C (carbon) (Fd-3m, #227), N_C at the (111) intrinsic stacking fault, charge +1, relative to its site in the bulk by HSE06 on r2SCAN geometries (VASP) (remark: not checked against measurements) => relative energy of the site with local hexagonal stacking at a distance of 0.3 Å from the middle of the fault 0.027 eV, relative energy of the site with local hexagonal stacking at a distance of 1.8 Å from the middle of the fault 0.020 eV, relative energy of the site with local cubic stacking at a distance of 3.9 Å from the middle of the fault 0.008 eV
W (Im-3m), solute Mo on the (110) surface, unreconstructed, with the step along [1-11], on the vicinal (5 4 -1) surface with terraces 11.6 Å wide, one Mo per 8.2 Å of step, relative to Mo in place of a top-layer W atom in the terrace's middle by RPBE on rescaled PBEsol geometries (remark: not checked against measurements) => E$_{site}$ (solute replacing W at the step edge) -0.16 eV, E$_{site}$ (solute replacing top-layer W at the step foot) 0.12 eV, site energy of the solute adsorbed at the step, with a bulk reservoir for the extra tungsten atom 0.32 eV, E$_{site}$ (solute adatom on the terrace, μ_W = E$_{bulk}$ per atom) 0.84 eV
Au (gold) (Fm-3m, #225), Zr substituting for Au at the (111) coherent twin boundary, relative to its site in the bulk by PBEsol on rescaled r2SCAN geometries (VASP) (remark: not checked against measurements) => relative energy of the site with local hexagonal stacking at a distance of 0.0 Å from the middle of the fault 0.042 eV, relative energy of the site with local cubic stacking at a distance of 2.4 Å from the middle of the fault -0.001 eV
Si (silicon) (Fd-3m, #227), interstitial gold atom at an extrinsic-type stacking fault lying in the (111) plane, charge +1, relative to its lowest site in the bulk by r2SCAN (VASP) (remark: not checked against measurements) => segregation energy at a site with 6 silicon neighbours, 0.0 Å from the fault centre -0.059 eV, segregation energy at a site with 10 silicon neighbours, 0.3 Å from the fault centre 0.123 eV, segregation energy at a site with 6 silicon neighbours, 1.7 Å from the fault centre -0.153 eV, E$_{site}$ at d = 3.1 Å from the fault center (next to 6 Si, min. of 2 distinct values) -0.031 eV, E$_{seg}$ (3.1 Å from the fault midplane, coordinated by 6 Si, highest of 2 distinct values) 0.065 eV, segregation energy at a site with 6 silicon neighbours, 4.6 Å from the fault centre -0.147 eV
Cu (copper) (Fm-3m, #225), foreign Au atom on the (111) crystal face, unreconstructed, with the B step (close-packed, with a triangular microfacet), on the vicinal (332) surface with terraces 11.7 Å wide, one Au per 7.6 Å of step, relative to Au in place of a top-layer Cu atom in the terrace's middle by r2SCAN+rVV10 on rescaled PBEsol geometries (remark: not checked against measurements) => E$_{site}$ (solute replacing Cu at the step edge) -0.06 eV, E$_{site}$ (solute replacing top-layer Cu at the step foot) 0.28 eV, site energy of the solute adsorbed at the step, with a bulk reservoir for the extra copper atom 0.27 eV, E$_{site}$ (solute adatom on the terrace, μ_Cu = E$_{bulk}$ per atom) 0.87 eV
AlN (aluminum nitride) (F-43m, #216), Sn_Al at the (111) intrinsic stacking fault, charge +1, relative to its site in the bulk on the polar fault's lower-energy side by HSE06 on r2SCAN geometries (VASP) (remark: not checked against measurements; uncertain by about 0.02 eV from the potential step across the fault) => relative energy of the site with local hexagonal stacking 0.3 Å from the fault midplane on the cation-face side 0.373 eV, relative energy of the site in a hexagonally stacked layer 2.2 Å from the fault centre towards the anion-terminated face 0.509 eV, segregation energy in a cubic-stacked layer 2.8 Å from the fault centre towards the cation face 0.113 eV